Computed values

Ti₅Se₄ (I4/m) (at 5 GPa) was studied in HSE12, where its theoretical bandgap equals 0.00 eV.
KNaPuCl₆ (Cm) (+2% biaxial strain in the (001) plane) was studied in HSE06, where its largest atomic spin magnetic moment equals 4.246 μ_B.
Ag₃TlZrS₄ (P-43m) (-0.5% biaxial strain in the (001) plane) was studied in DD-PBE0, where its theoretical bandgap equals 3.07 eV.
Within PET-MAD-S 1.6 (machine-learned potential), Y2SeO6 (I-42m) is found to have a mean atomic volume of 13.5 Å³/atom.
MnTaMoIr (P-43m) was studied in PET-OMat-S (machine-learned potential), where its E_form equals -0.22 eV/atom.
Within PBEsol, tetragonal perovskite SrSnO₃ (-3.6% uniaxial strain along [110]) (remark: doubtful) is found to have a hole effective mass mh* harmonically averaged over directions of 1.554 m₀.
HRhS₂ (Pmn2₁) (+1.6% biaxial strain in the (010) plane) was studied in HSE06+D3, where its mean atomic volume equals 16.0 Å³/atom.
InGaPSb (R3m) (-3% uniaxial strain along [11-20]) was studied in r2SCAN, where its theoretical bandgap equals 0.00 eV.
Ru4Ag2CuNi5 (Cm) (Cm order with 33% unlike pairs) was studied in PBEsol, where its mean atomic volume equals 12.7 Å³/atom.
Pd₄CuAg (C2/m) was studied in r2SCAN, where its mean atomic volume equals 14.8 Å³/atom.
Ce₂CoRuSi₂ (P-4m2) was studied in PBEsol, where its ρ equals 7.509 g cm⁻³, its mean nearest-neighbour (NN) spacing equals 2.584 Å, its unit-cell parameter a equals 4.024 Å, its unit-cell parameter c equals 6.780 Å and its mean distance between the cobalt site and the 4 closest atoms equals 2.379 Å.
Within PBEsol+SOC, TiSi₃VC₅ (P3m1) (on the lattice of TiSi3TaC5) is found to have a net magnetization of 0.03 μB per atom.
W2Ru5Pt (Amm2) was studied in HSE12, where its mean atomic volume equals 13.9 Å³/atom.
TaW₅Mo₄ (P4/mmm) (+3% biaxial strain in the (001) plane) was studied in PBEsol (remark: doubtful: two programs disagree under PBEsol), where its extinction coefficient at 589 nm equals 3.710 and its extinction coefficient at 193 nm equals 3.080.
Nb₃Ru (P4/mmm) was studied in LDA, where its density of states within about 0.2 eV of the Fermi energy equals 0.568 states/eV per atom and its average Fermi velocity equals 5.347 10⁵ m/s.
TiPtAl₂ (P4/mmm) was studied in PET-OMat-S (machine-learned potential), where its shear modulus (VRH average) equals 52.12 GPa, its modulus of elasticity (Hill average) equals 138.0 GPa, its C11 equals 178.0 GPa, its C12 equals 98.81 GPa, its C13 equals 117.9 GPa and its C33 equals 153.1 GPa.
Within r2SCAN, CsBr3 (R-3m) is found to have a hole effective mass mh* harmonically averaged over directions of 1.911 m₀.
Within rigid-ion Morse (force field), Ba2SrO3 (C2/m) (C2/m order) is found to have an energy per atom referenced to the Immm atomic arrangement of -3.472 meV atom⁻¹.
KInI3 (R3) was studied in PET-MAD-S 1.6+D3(BJ) (machine-learned potential), where its E_form equals -1.25 eV/atom.
Within PBEsol, TiTaRe₄ (F-43m) (on the lattice of TiTaCr4) is found to have a density of states within about 0.2 eV of the Fermi energy of 0.870 states/eV per atom.
HfIrIn₅ (P4/mmm) was studied in PET-OMat-S (machine-learned potential), where its shear modulus (VRH average) equals 30.09 GPa, its modulus of elasticity (Hill average) equals 80.62 GPa, its C11 equals 138.0 GPa, its C12 equals 46.19 GPa, its C13 equals 68.49 GPa and its C33 equals 111.0 GPa.
CrAl₃ (I4/mmm) was studied in PET-OMat-S (machine-learned potential), where its mean atomic volume equals 14.5 Å³/atom.
Within r2SCAN, Mn5Co3B8 (Cm) is found to have a net magnetization of 0.70 μB per atom.
Ba₄NiTaO₈ (Cmmm) was studied in r2SCAN, where its theoretical bandgap equals 0.47 eV.